Simulation summary

PET-OMAD-S+D3(BJ) (machine-learned potential) predicts that trigonal Ag₂BaS₂ [No. 164] has a Hill-averaged shear modulus GH of 18.55 GPa, an isotropic Young's modulus in the Voigt–Reuss–Hill (VRH) scheme of 50.98 GPa, a single-crystal elastic constant C11 of 104.2 GPa, a single-crystal elastic constant C12 of 50.88 GPa, a single-crystal elastic constant C13 of 47.49 GPa and a single-crystal elastic constant C33 of 106.4 GPa.
MACE-MPA-0 (machine-learned potential) predicts that Hf2TiMoSi2 [P21/m] has a Hill-averaged shear modulus GH of 87.39 GPa and an isotropic Young's modulus in the Voigt–Reuss–Hill (VRH) scheme of 225.2 GPa.
PET-OMat-S+D3(BJ) (machine-learned potential) gives HfZrSe4 [C2/m] (+1% biaxial strain in the (100) plane) a volume per atom of 24.7 Å³ per atom.
PET-OMAD-S (machine-learned potential) gives monoclinic C₃GeSi₄ [No. 8] (-2% [001] uniaxial strain) an elastic strain energy of 4.897 meV per atom and a uniaxial tensile stress (negative in compression) of -6.297 GPa.
GGA-PBEsol predicts that orthorhombic Mo₂NbSi₄Zr [No. 47] has a volume per atom of 15.3 Å³ per atom.
HSE06@PBE predicts that tetragonal Al₅GaN₆ [No. 123] (lattice parameters set to Al₅InN₆ values) has a calculated band gap Eg of 3.33 eV.
rev-vdW-DF2 predicts that HfGeTi2O8 [Pmm2] (-2% biaxial strain in the (001) plane) has a calculated band gap Eg of 2.70 eV.
GGA-PBE gives CrZnTe2 [R-3m] (remark: not the ground state) a calculated band gap Eg of 0.00 eV.
GGA-PBE gives rhombohedral HfNbO₄ [No. 166] (remark: without LO-TO splitting) an ω_max(Γ) of 568 cm⁻¹.
GGA-PBEsol predicts that PbSi7 [Pm] has a Hill-averaged shear modulus GH of 42.74 GPa, an isotropic Young's modulus in the Voigt–Reuss–Hill (VRH) scheme of 108.6 GPa, a νH of 0.271, a vL (polycrystal) of 5.961 km/s, a transverse elastic wave velocity in the polycrystal of 3.343 km/s and a θD from the mean sound velocity of 395.8 K.
GGA-PBE predicts that trigonal CeO₃Sr [No. 156] (remark: without LO-TO splitting) has an ω_max(Γ) of 497 cm⁻¹.
GGA-PBEsol gives orthorhombic In₄O₄SSe [No. 47] ((001) in-plane biaxial strain of +2%) an average in-plane stress (σxx + σyy)/2 (tensile > 0) of 3.782 GPa.
r²SCAN predicts that orthorhombic ordered PbZr₀.₅Ti₀.₅O₃ [No. 25] (under biaxial strain of +2% in the (010) plane, other dimensions fixed) (remark: doubtful: it includes the strain energy of another functional's geometry) has an elastic strain energy of 17.23 meV per atom.
DFT-LDA gives MoSeTe [P63mc] a direction-averaged hole mass mh (harmonic mean) of 1.121 m0.
r²SCAN predicts that orthorhombic AlCoCsF₆ [No. 74] has a maximum local spin moment of 2.780 μB.
GGA-PBE predicts that monoclinic Al₅In [No. 12] (+4.5% axial strain along [001] at fixed cross-section) has a ⟨dNN⟩ of 2.928 Å, a shortest Al–X distance (X in the first shell) of 2.872 Å and a longest Al bond length in the first coordination shell of 3.224 Å.
MACE-MPA-0 (machine-learned potential) predicts that tetragonal NbO₄Y [No. 125] has a maximum phonon frequency at Γ (simulation cell) of 861.3 cm⁻¹.
GGA-PBEsol gives Cu2Sb-type MnAlGe [P4/nmm] (-3% uniaxial strain along [001]) an average transverse strain of 0.845 %.
PW91 gives orthorhombic ordered Ge₀.₅Si₀.₅O₂ [No. 20] (remark: doubtful) a direction-averaged hole mass mh (harmonic mean) of 5.226 m0.
PBE+D3(BJ) predicts that monoclinic S₂Se₄Sn₃ [No. 12] (C2/m chemical order, 44% hetero-pairs) has an energy relative to the C2/m ordering with 56% unlike pairs of -0.630 meV per atom.
PBE+D3(BJ) predicts that In2Ga2Se3Te [P3m1] (-0.8% biaxial strain in the (0001) plane) has a volume per atom of 27.9 Å³ per atom.
SevenNet-0 (machine-learned potential) predicts that cubic Cu₂NiTi [No. 216] (remark: without LO-TO splitting) has an ω_max(Γ) of 208 cm⁻¹.
GGA-PBE predicts that Mg2SnSiN4 [I-4] (+1.6% uniaxial strain along [001], other dimensions held) (remark: without LO-TO splitting) has an ω_max(Γ) of 737 cm⁻¹.
MACE-MPA-0 (machine-learned potential) gives a freestanding sheet of ordered Hf₀.₅Zr₀.₅SSe (biaxially strained in plane by +2%) an elastic strain energy of 7.572 meV per atom and a mean in-plane stress (σxx + σyy)/2 (negative in compression) of 1.447 N/m.